When the reaction Si-Si + H2S → Si-SH + H-Si of one molecule with one Si-Si bond in hydrogenated amorphous SiC with 42 atomic percent hydrogen (simulated as Si40C44H60) (3-bond average, typical sites) is calculated with r2SCAN on r2SCAN+rVV10 geometries (remark: barely checked against measurements; the glass is a bond-switching model; probably about 0.2 eV too low, to judge by coupled cluster on molecules; many such bonds gave no path), the transition-state energy relative to the gas-phase molecule and pristine glass is 3.05 eV and the transition-state energy above the molecule's lowest state beside the bond is 1.80 eV.

We ran r2SCAN+rVV10 on the band of the Mo-F stretch of F bonded to Mo and W (one mode per cell) at the reacting site after the step WF5* → WF4* + F* (earlier: WF6 dissociates at its bond to F) on adsorbate-free Mo(110) (computational cell 1.1 nm² in area) (remark: not checked against measurements; other bonds also changed, which the equation doesn't show; the product may have lower forms) and found that its absolute IR intensity A per cell (E-field perpendicular to the surface) is 2.6 km/mol.

We ran PBEsol on a 2-atom Ru cluster on θ-TaN(0001) with a full layer of NH in the sites of the next N (lowest total energy among the structures sampled, no cluster-surface reaction) (remark: the same calculation in r2SCAN+rVV10 missed its lab check; the intact adatom is only metastable; rests on an intact structure that is metastable against reacting with the surface; an idealized termination) and found that its energy released per atom when isolated adatoms aggregate into the cluster (positive if exothermic) is 0.17 eV and its reaction energy for cluster(N) → cluster(N−1) + isolated adatom, all adsorbed is 0.34 eV.

When Bi on B's site in cubic BAs (F-43m) (net spin 1 μB at charge +1 and 0 μB at charge 0) is calculated with HSE06 (remark: such values missed their lab check), the emission linewidth at 0 K for hole capture by the 0 charge state is 0.12 eV.

We ran r2SCAN+rVV10//rev-vdW-DF2 on cyclo[C(CH3)(SiCl3)CHCHCHCH] adsorbed on Si-terminated HfSi(210) (axes b < c < a) (remark: the same calculation in rev-vdW-DF2 missed its lab check) and found that its E_ads (negative if bound) is -1.27 eV and its formation energy referenced to gas-phase CH4, SiH4, HCl and H2 is 3.50 eV.

When a Ga atom (bonded to 4 O; 3.56 Å from the defect) at an O vacancy holding two H (charge 0; as two H on metals; the missing O was bonded to 2 In and 2 Ga; nearest metals Ga at 1.6 Å, Ga at 1.9 Å, In at 2.9 Å, In at 3.4 Å and In at 3.5 Å) in amorphous phase of In-Ga-Zn-O with 3:2:1 cation stoichiometry is calculated with r2SCAN (remark: such values missed their lab check; a learned potential made the glass; includes a lasting rearrangement of the glass), the ⁷¹Ga quadrupole coupling C_Q (eQV_zz/h) is 14.1 MHz and the electric field gradient asymmetry parameter is 0.81.

We ran PBEsol on RuAl (CsCl prototype), Σ3 (111)[1-10] symmetric tilt grain boundary, Mg on Al site (one solute per 0.62 nm² of boundary area) (remark: not checked against measurements; the fracture surfaces are metastable) and found that its change in Griffith work of interfacial separation per solute atom (Rice-Wang, negative if embrittling), solute at the energetically preferred site on either fracture surface is -0.53 eV.

We ran harmonic transition-state theory on optB88-vdW//rev-vdW-DF2 on the decomposition of Si2H6* to SiH3SiH2* + H* over silicon-terminated TaSi2(10-12) with preadsorbed bromine (7.9 atoms/nm²) (slab area 1.53 × 10⁻¹⁴ cm² per cell) (remark: the same calculation in rev-vdW-DF2 missed its lab check on clean surfaces' barriers; the surface itself rearranges; an adsorbed state may be short-lived; the layer has a lower arrangement that the search missed; the saddle has no imaginary mode on a rigid slab; the layer rearranges into a higher form than its reference, and a lower one may exist; may include a further rebuilding of the surface; DFT didn't follow the whole path) and found that its lg(k_rev/s⁻¹) at 300 °C, site-normalised, unit coverages is 8.6.

We ran HSE06 on r2SCAN geometries on an O atom (bonded to 3 In and 1 Zn; 3.99 Å from the defect) at interstitial H (charge -1; as a hydroxyl; nearest metals In at 2.4 Å, Ga at 2.5 Å, In at 2.5 Å, In at 2.6 Å and Zn at 2.7 Å) in amorphous phase of In-Ga-Zn-O with 4:1:1 cation stoichiometry (remark: such values missed their lab check; a learned potential made the glass; it may ionize in a larger cell; metals trap two of the electrons, and in HSE06 such forms are almost never as stable as charge +1; includes a lasting rearrangement of the glass) and found that its C_Q(¹⁷O) is 1.55 MHz.

When the reaction SiH2I2 → SiH2I* + I* (dissociative adsorption) on clean TiN(100) (slab model with a 1.16 nm² lateral cell) is calculated with rev-vdW-DF2//r2SCAN+rVV10 (remark: r2SCAN+rVV10 missed its lab check on barriers; a barrierless path may exist; its electronic state is in doubt), the activation energy from the adsorbed state is 0.09 eV, the apparent barrier referenced to separated reactants is -2.10 eV and the reverse barrier is 0.05 eV.

We ran HSE06 on O on N's site next to Y on Al's site in wurtzite AlN (P63mc) (charge 0, spin 1/2, about C1 symmetry, nucleus: Y with 4 N at 2.14 to 2.92 Å and 1 O at 2.22 Å, part of the defect, 2.99 Å from the atom with the most spin) (remark: this charge is never the stable one; the isotropic part lacks core polarization) and found that its A_iso(⁸⁹Y) is -75.2 MHz and its Y-89 axial HFCC b (A∥ = a_iso + 2b) is -11.7 MHz.

When the recoil ejection of Cl from the surface of rearranged form of bare β-Ga2O3(010), then modified (O replaced by 2 Cl: 2.9 per nm²) (PKA: outermost Cl with 1 Cl–Ga bond to the surface, E_PKA = 5.041 eV, direction: outward normal, cell: 1.37 nm², temperature: 0 K, one trajectory) is calculated with r2SCAN molecular dynamics, the instantaneous Ek of Cl in the surface-normal direction at 10.12 fs is 4.19 eV, the instantaneous Ek of Cl in the surface-normal direction at 22.29 fs is 2.80 eV, the instantaneous Ek of Cl in the surface-normal direction at 37.25 fs is 1.62 eV, the instantaneous Ek of Cl in the surface-normal direction at 55.08 fs is 0.90 eV, the instantaneous Ek of Cl in the surface-normal direction at 82.08 fs is 0.47 eV and the instantaneous Ek of Cl in the surface-normal direction at 118.08 fs is 0.30 eV.

When an Al atom (in AlCl2; bonded to 2 Cl, and to 2 O of the surface) of the adsorbed product of the step O-H* + AlCl3 → O-AlCl2* + HCl on surface-hydroxylated anatase TiO2(001) (4.7 OH_t/nm²) (adsorption density 0.78 nm⁻²) is calculated with r2SCAN ΔSCF on r2SCAN+rVV10 geometries (remark: its lab check passed, but had no case like this; the real surface's full reconstruction is left out; its calibration, in a metal, may not carry over; the product may have lower forms), the Al 2p3/2 core ionization energy (relative to the vacuum level of the surface with no adsorbate, calibrated using one experimental peak) is 79.91 eV.

We ran ωB97M-V/C-PCM//B3LYP-D4 with no outer waters on C5H7O2⁻ binding to [Zn(C5H7O2)(H2O)4]⁺ in water to give [Zn(C5H7O2)2(H2O)2] with release of 2 H2O (ligand, in any protonation state: acetylacetonate) (remark: the same calculation in ωB97M-V/SMD missed its lab check) and found that its log10 of the association constant at 25 °C is 14.4.

We ran harmonic transition-state theory on RPBE//rev-vdW-DF2 on the surface reaction Al(CH3)2Cl* → Al(CH3)Cl* + CH3* on NiAl(110) (Al/Ni termination) precovered with 1.2 iPr-dad/nm² (1.64 nm² cell, iPr-dad: 1,4-diisopropyl-1,4-diazabutadiene) (remark: may be too fast, as any rise to the separated fragments isn't counted) and found that its log10(reaction probability per collision from the gas) at 300 °C, site blocking by the layer ignored is -10.9.

We ran r2SCAN+rVV10//rev-vdW-DF2 on CH3OH(ads) → CH3(ads) + OH(ads) on ethylbenzene-precovered Ru(10-15) (1.8 PhEt per nm²) (1.69 nm² cell, PhEt: ethylbenzene) (remark: not checked against measurements) and found that its ΔEr (each adsorbed species calculated separately) is -1.54 eV.

When an O atom (bonded to 4 In at 2.10 to 2.35 Å) in amorphous In-Ga oxide (In:Ga = 3:1) (defect-free, quenched sample 7) is calculated with HSE06 on r2SCAN geometries (remark: such values missed their lab check; a learned potential made the glass), the C_Q(¹⁷O) is 2.93 MHz.

When Ta on Al's site in Ga7AlAs8 (F-43m) (an ordered alloy) is calculated with HSE06, the ZPL position for electron capture by a center of charge +1 is 0.86 eV, the Franck–Condon shift for electron capture at charge +1 is 0.09 eV, the photoluminescence peak energy for radiative recombination of a conduction-band electron with the defect in charge state +1 is 0.78 eV and the free-to-bound emission linewidth at 300 K (electron capture in charge state +1) is 0.16 eV.

We ran r2SCAN ΔSCF on the nearest metal to an H on metal at an O vacancy holding two H (charge +2) in amorphous phase of In-Ga-Zn-O with 2:3:1 cation stoichiometry (remark: not checked against measurements; a learned potential made the glass; without the cell's charged background, about 0.2 eV higher per unit of positive charge; some sites include a lasting rearrangement of the glass) and found that its Ga 2p XPS binding-energy shift from the element's average in the defect-free film (mean over 8 Ga-occupied sites) is 0.20 eV, its lowest Ga 2p binding energy shift among 8 Ga sites with respect to the Ga average in the defect-free film is -0.15 eV and its Ga 2p chemical shift with respect to the average Ga 2p binding energy in the defect-free film, highest of 8 sites where that atom is gallium is 0.56 eV.

When substitutional N on an O site with added H near the amorphous HfO2/amorphous InGa3Zn2O8 interface (d_int = 2.3 Å (in a-InGa3Zn2O8, from interface #1)) is calculated with HSE06 (remark: one site in one model; the passivant doesn't stay bonded at the defect; its depth differs with its charge; this method missed its lab check), the isotropic 14N hyperfine splitting constant of the atom bearing the most spin density, in the +5 charge state is 44.2 MHz.

When the (Zr_Y + O_i) complex in cubic Y2O3 (charge 0, spin 1/2, on the Y site with 6 O at a mean 2.28 Å, about C1 symmetry, nucleus: Zr with 7 O at 2.12 to 2.25 Å, part of the defect, 2.12 Å from the atom with the most spin) is calculated with HSE06 (remark: this charge is never the stable one; the sign means little, as η is near 1), the ⁹¹Zr nuclear quadrupole coupling constant (NQCC) is -17.4 MHz and the asymmetry parameter η is 0.98.

When H interstitial in amorphous In-W-Zn-O (In:W:Zn = 3:1:2) (sample #4, 155 atoms) is calculated with HSE06 (remark: a learned potential made the glass; not checked against measurements; the RPA puts such levels lower in energy), the energy below the CB edge at which the formation energies of the most stable +1 site and the most stable -1 site cross (hydride only for charge -1) is -0.56 eV and the trap depth below EC of the (+1/-1) level, with the energetically preferred site taken for each charge is -0.24 eV.

When interstitial F in a TiN(001)/a-ZrO2/TiN(001) stack with an excess of 5.2 O per nm² (2.4 angstrom from the electrode's outer atomic plane at interface no. 1, 8.6×10¹³ per square centimetre) is calculated with r2SCAN (remark: one site in one model; only metastable here; includes a wider rearrangement of the stack; not checked against measurements), the defect formation energy, EF set by the metal electrode, μ from the total energy of the F2 molecule is -2.12 eV.

When the (Au_Si + In_Si) complex in Si (charge-state-specific ground-state geometry) is calculated with r2SCAN, the min eig(Pij), elastic dipole tensor, q = -1, EF − E_VBM = 0 (positive for expansion) is -0.7 eV, the intermediate principal double-force moment of the defect (elastic dipole, positive = expansive), charge -1, Fermi level at the top of the valence band is 8.7 eV and the largest principal value of the elastic dipole tensor in charge state -1 with the Fermi level at the VBM (positive for lattice expansion) is 17.1 eV.

We ran r2SCAN with HSE06 band edges on K_i in InN (chemical potentials referenced to the elemental phases) (remark: an unsure finite-size correction; a lower state may be missing; not checked against measurements) and found that its ΔHf (EF = E_VBM + Eg/2) is 2.79 eV and its most stable charge state with the Fermi level at midgap is 1 e.

When the band of the bend of OH bonded to two Hf (the highest in wavenumber of 3 such; one mode per cell) at the reacting site before the step O-H* + O-HfCl3* → (O)2HfCl2* + HCl (earlier: HfCl4 binds at O-H and loses Cl as HCl; one surface proton had also moved) on hydroxylated monoclinic HfO2(001), with 7.6 bridging OH per nm² (1.1 nm² cell) is calculated with rev-vdW-DF2 (remark: not checked against measurements), the absolute IR intensity A per cell (E-field perpendicular to the surface) is 0.0 km/mol.

When a C atom (bonded to O and 2 C, and to Ge of the surface) of intact adsorbed acetone on clean (100) surface of germanium with p(2×2) ordering of buckled dimers (adsorption density 0.78 nm⁻²) is calculated with HSE06 ΔSCF on r2SCAN+rVV10 geometries, the C 1s core ionization energy (relative to the vacuum level of the surface with no adsorbate, calibrated using one experimental peak) is 289.92 eV.

We ran PBEsol on r2SCAN geometries on interstitial Mg in VN (P-6m2) (remark: not checked against measurements; a structure wasn't relaxed in its final electronic state) and found that its heat of solution of Mg from bulk magnesium is 10.43 eV.

When the reaction Mg(CH3COO)2* → Mg vacancy + Mg(CH3COO)2(g) at a top Mg atom (originally bonded to 5 Cl) on MgCl2 surface with (10-14) orientation (periodic surface cell, 1.56 nm² in area) is calculated with ωB97M-V//r2SCAN+rVV10 (remark: not checked against measurements), the desorption energy (E_des) of the etch product is 3.41 eV.

We ran ωB97M-V/C-PCM//B3LYP-D4 on the aqueous cleavage of the Si-O bond of Si(OSiH3)F2-OSiH3 (a cluster model of SiO2) by HF2⁻ (2 further explicit waters, etchant at 1 mol/L, associative path) (remark: this method missed its lab check) and found that its free energy of the pre-reaction complex with respect to the isolated reactants at 25 °C is 23.6 kJ/mol, its ΔG_TS1 relative to the sum of the isolated reactants (Si–F bond making, T = 25 °C) is 25.2 kJ/mol, its ΔG for forming the first intermediate, an adduct, from the separate reactants at 25 °C is 0.1 kJ/mol, its free energy of the second transition state (Si–F bond formation and hydrogen transfer) with respect to the isolated reactants at 25 °C is 33.7 kJ/mol, its Gibbs free energy of the second intermediate (adduct) relative to the separated reactants at 25 °C is 26.6 kJ/mol and its Int3 adduct free energy vs. free reactants (25 °C) is -2.9 kJ/mol.

We ran r2SCAN+rVV10 on the reaction Si-C + HBr → Si-Br + H-C of one molecule with one Si-C bond in Si42C10O64 model of amorphous silicon oxycarbide containing 9 at.% carbon and no hydrogen (at one 1.88 Å bond picked for a low transition state, with the attacked Si bonded to 2 O and 2 C, and the leaving C to 4 Si at angles of 87°, 109° and 139° to the bond, at the transition state) (remark: the glass is a bond-switching model) and found that its Si–C distance (attacked atom to leaving atom) is 2.38 angstrom, its distance of the molecule's bromine atom from the attacked silicon atom is 2.88 angstrom, its distance of the transferred hydrogen atom from the molecule's bromine atom is 2.05 angstrom and its r(leaving C···transferred H) is 1.15 angstrom.

When Re at the Σ5 (210)[001] symmetric tilt grain boundary in fcc Cu (substituting on the most compressed Cu site, one solute atom per 0.86 nm²) is calculated with r2SCAN (remark: this method missed its lab check), the dopant or impurity segregation energy, bulk Cu substitutional site as zero (negative if trapped) is -0.04 eV.